First-principles data

We ran r²SCAN on monoclinic Al6SbAs5 (space group Cm) and found that its lowest optical phonon at the zone centre (negative if imaginary) is 58.09 cm⁻¹.
When tetragonal SrGeN2 (space group I-42d) is calculated with GGA-PBEsol, the lowest optical phonon at the zone centre (negative if imaginary) is 127.9 cm⁻¹, the mean electronic relative permittivity is 5.813, the long-wavelength refractive index (mean over directions) is 2.411 and the birefringence (extraordinary less ordinary index) is -0.119.
We ran LDA on cubic TiPdNiAl (space group F-43m) and found that its lowest optical phonon at the zone centre (negative if imaginary) is 85.95 cm⁻¹.
When trigonal Mg2HgZn3O6 (space group P3m1) is calculated with r²SCAN, the lowest optical phonon at the zone centre (negative if imaginary) is 18.45 cm⁻¹.